single adatom of Al at a step of type A (square microfacet) on Rh(111) by DFT-PBEsol (remark: the same calculation in r2SCAN+rVV10 missed its lab check on metal adatoms) → adatom binding energy at the foot of the step, relative to the free atom (negative if bound) -5.977 eV
gas-phase reaction Hf(CH3)2Cp2 + SiH3OSiOSiH3 → Hf(Si(CH3)(OSiH3)2)(CH3)Cp2, second reactant: a molecular model of a twofold Si, which is a silylene; surface modeled: silica by ωB97X-D3(BJ) → Hf···C distance for the cleaved bond in the product 3.88 Å, residual Hf···C Mayer bond order in the product after cleavage of that bond 0.00, product Hf-Si bond length (bond formed by the reaction) 2.70 Å, Mayer bond order of the new Hf-Si bond in the product 0.84, product Si-C bond length (bond formed by the reaction) 1.88 Å, Mayer bond order of the new Si-C bond in the product 1.16
a-In–Ga–Zn–O with cation ratio In:Ga:Zn = 5:1:6, In atom (bonded to 5 O at 2.07 to 2.33 Å), defect-free quenched configuration #5 by LAK on r²SCAN geometries (remark: such values missed their lab check, which had only other elements; a learned potential made the glass) → C_Q(¹¹⁵In) -170 MHz
reaction SiH4* + F* → SiH3* + HF* on Ru/Si-terminated CsCl-type RuSi(110) precovered with 12.3 F per nm², lateral cell area: 0.97 nm² by rev-vdW-DF2 (remark: the layer has a lower arrangement that the search missed; the surface itself rearranges; the layer rearranges into a lower form than its reference; may include a further rebuilding of the surface) → Si-H separation at the saddle point for the dissociating bond 2.28 Å, transition-state H–F distance for the bond being formed 1.35 Å, absolute value of the transition-state imaginary frequency, frozen slab 979 cm-1, total net Bader charge of the adsorbed species in the TS geometry -0.03 e, ZPE correction to the forward barrier -0.09 eV
O vacancy with 2 added H atoms near the amorphous La2O3/amorphous SiO2 interface, d_int = 6.0 Å (in a-SiO2, from interface #1) by HISS (remark: one site in one model; not checked against measurements) → binding energy of 2 H relative to free atoms (positive = bound), in charge state +1 before and after 4.87 eV, binding energy of 2 H relative to free atoms (positive = bound), in charge state 0 before and after 5.83 eV, total binding energy with respect to 2 isolated H atoms (positive = stable), Fermi level at the middle of the a-La2O3 band gap 5.83 eV, total energy gain from adding 2 free H atoms, with the Fermi level at the bottom of the conduction band of amorphous La2O3 5.83 eV
Ge (Fd-3m), interstitial Cl at the Lomer edge dislocation, Burgers vector 1/2⟨110⟩, line along ⟨110⟩, glide plane (001), core structure: 5/7 ring, one defect per 16.1 Å of line by DFT-r2SCAN (remark: this method missed its lab check in Si; the clean dislocation would itself be charged; the crystal between the cell's cores is strongly sheared) → binding energy to the dislocation in charge state +1 (positive = attractive) 2.33 eV
ordered Hf0.5Zr0.5O2 (Pc, monoclinic), Ga_Hf–N_O, polar orthorhombic phase, Hf and Zr in alternate (001) planes, charge +3, spin 1/2, on the O site with 1 Hf and 2 Zr at a mean 2.11 Å, about C1 symmetry, nucleus: N with 2 O at 1.30 to 1.35 Å and 1 Ga at 1.93 Å, part of the defect and with the most spin by r²SCAN on HSE06 geometries (remark: in a test radical the isotropic part was over 25% off the all-electron value) → isotropic part of the nitrogen-14 hyperfine tensor 54.9 MHz, dipolar hyperfine coupling T of ¹⁴N (A∥ = A_iso + 2T) 32.4 MHz
inward hopping of H at the Al termination of Al3Ti(110), weakest-bound H_ads of 7 per cell (10.0 atoms nm⁻²), starting in the first 2.15 Å below the surface and ending 2.15–5 Å below it, both at minimum-energy sites, coadsorbates staying on the surface by RPBE on rescaled rev-vdW-DF2 geometries (remark: not checked against measurements) → overall energy barrier without zero-point correction 0.96 eV